Q: What does optB86b-vdW give for BaO12Sr3Ti4 (space group Amm2, orthorhombic)?
A: The effective mass of electrons is 0.59 m_e.

Q: What does LDA give for 1T-vanadium ditelluride (space group P-3m1, trigonal) (+0.5% uniaxial deformation along [0001]) (remark: doubtful)?
A: The magnetocrystalline anisotropy energy (MAE, easy axis positive) is -0.118 meV/atom and the magnetocrystalline anisotropy energy density (positive for an easy axis) is -0.763 MJ/m³.

Task: estimate the rVV10 result for C6H8Ga2O4 (space group P-1, triclinic) (remark: without LO-TO splitting).
Answer: maximum zone-center phonon frequency (no LO-TO splitting) 3337 cm⁻¹

Q: What does EAM (force field) give for CoMo5Ta2 (space group Pmmm, orthorhombic)?
A: The shear modulus (VRH average) is 92.62 GPa, the Young's modulus E in the Hill approximation is 243.8 GPa, the VRH Poisson's ratio is 0.316, the polycrystalline P-wave velocity is 5.383 km/s, the polycrystalline shear wave velocity is 2.791 km/s and the Debye temperature derived from elastic moduli is 371.3 K.

Q: What does GGA-PBEsol give for HgMg4PbSe4Te2 (space group Cm, monoclinic) (-3% isotropic strain within the (010) plane)?
A: The effective mass of electrons is 0.20 m_e.

Task: estimate the r²SCAN result for Mn2TiS4 (space group Cm) (+1.6% biaxial strain in the (001) plane, other dimensions held).
Answer: average nearest-neighbor distance 2.460 angstrom, minimum distance from S to its nearest neighbors 2.411 angstrom and longest S bond length in the first coordination shell 2.684 angstrom

Q: What does HSE06+D3 give for C4S5Se (space group Pc, monoclinic) (under 2 GPa)?
A: The atomic volume is 18.0 Å³/atom.

Task: estimate the HSE result for Co2Si2W (space group I4/mmm, tetragonal).
Answer: C33 428.5 GPa, C44 86.03 GPa, VRH Poisson's ratio 0.315, polycrystalline P-wave velocity 6.338 km/s, polycrystalline shear wave velocity 3.291 km/s and Debye temperature derived from elastic moduli 479.6 K

Q: What does r²SCAN give for MoNbTi6 (space group P4/mmm, tetragonal)?
A: The E_form is 0.08 eV atom⁻¹.

Task: estimate the HSE result for CdHgSeTe (space group Pmm2, orthorhombic) (+3% isotropic strain within the (010) plane).
Answer: calculated band gap 0.23 eV

Task: estimate the GGA-PBEsol result for NbW7 (space group P4/mmm, tetragonal) (under 16 GPa).
Answer: atomic volume 15.1 Å³/atom

Q: What does HSE give for Al2GaLuO6 (space group P4/mmm, tetragonal)?
A: The calculated band gap is 0.00 eV.

Q: What does TPSS give for cubic NbO3Sr (+1% isotropic strain within the (001) plane)?
A: The DOS within ~0.2 eV of E_F is 0.246 states/eV per atom.

As measured, Bi2Te3 (R-3m) has a refractive index of 9 (at 15000 nm).
Task: estimate the r²SCAN result for bismuth(III) telluride (space group P21/m, monoclinic) (remark: doubtful: two programs disagree under PBEsol).
Answer: n at 589 nm 5.757

Task: estimate the GGA-PBEsol result for Cd3S3Se2TeZn3 (space group Cm, monoclinic).
Answer: atomic volume 24.3 Å³/atom

Q: What does GGA-PBEsol give for UNi5 (space group F-43m)?
A: The lowest zone-center optical phonon frequency (negative if imaginary) is 90.62 cm⁻¹.

Task: estimate the r²SCAN result for Ga2Se4Te (space group I4/m, tetragonal).
Answer: effective mass of electrons 0.26 m_e

Task: estimate the SOGGA result for ReV (space group R-3m, rhombohedral).
Answer: DOS within ~0.2 eV of E_F 0.868 states/eV per atom, average Fermi velocity 5.131 10⁵ m/s and energy per atom referenced to the Imma structure 382.7 meV/atom

Task: estimate the GGA-PBEsol result for lanthana (space group Pnma, orthorhombic) (+0.5% isotropic strain within the (100) plane).
Answer: effective mass of electrons 0.79 m_e

Q: What does rev-vdW-DF2 give for Ge6Se8Sn (space group R-3, rhombohedral)?
A: The E_form is -0.20 eV atom⁻¹.

Task: estimate the LDA result for Cu5Ru (space group P4/mmm, tetragonal).
Answer: E_form 0.13 eV atom⁻¹

Task: estimate the PET-OMAD-S (machine-learned potential) result for Au7Ga2In2 (space group C2/m, monoclinic).
Answer: atomic volume 19.3 Å³/atom

Q: What does GGA-PBEsol give for AuCuSe (space group Cmcm, orthorhombic) (using the AuCuS cell parameters)?
A: The DOS within ~0.2 eV of E_F is 0.126 states/eV per atom.

Q: What does rVV10 give for Pt2Se8TiV (space group P2/m, monoclinic)?
A: The E_form is -0.53 eV atom⁻¹.

Task: estimate the PET-OMAD-S (machine-learned potential) result for KLiTe2Zn (space group I-4m2, tetragonal).
Answer: shear modulus (VRH average) 10.80 GPa, Young's modulus E in the Hill approximation 27.93 GPa, C11 54.30 GPa, C12 7.02 GPa, C13 11.64 GPa and C33 35.86 GPa

Experiment gives PtNi3 (Pm-3m) a saturation moment per atom of 0.415 μB (Cu3Au type, 0 K, ordered state).
Task: estimate the PBEsol+SOC result for L12 PtNi3 (space group Pm-3m).
Answer: magnetization M 0.55 μ_B/atom

Task: estimate the r2SCAN+SOC result for AlFeLa2O6 (space group P4/mmm, tetragonal).
Answer: maximum spin magnetic moment on a single atom 4.128 μB and largest magnitude of the atomic orbital moment μ_L 0.013 μB

Task: estimate the vdW-DF2 result for F2H4K3Rb3 (space group C2, monoclinic).
Answer: atomic volume 23.7 Å³/atom

Task: estimate the BLYP result for Au3Cr (space group P63/mmc, hexagonal) (udud magnetic order).
Answer: DOS within ~0.4 eV of E_F 0.505 states/eV per atom, maximum spin magnetic moment on a single atom 3.940 μB and relative energy (ferromagnetic start = 0) 3.827 meV per Cr atom

Q: What does r²SCAN give for Fe2Si2Zr (space group I4/mmm, tetragonal) (remark: doubtful: it includes the strain energy of another functional's geometry)?
A: The E_form is -0.49 eV atom⁻¹.

Q: What does MACE-MPA-0 (machine-learned potential) give for Co3NPt (space group P-4m2, tetragonal) (remark: not the ground state)?
A: The E_form is -0.08 eV atom⁻¹.

Task: estimate the GGA-PBEsol result for Rb3SeTaTe3 (space group R3m, rhombohedral) (remark: without LO-TO splitting).
Answer: maximum zone-center phonon frequency (no LO-TO splitting) 280 cm⁻¹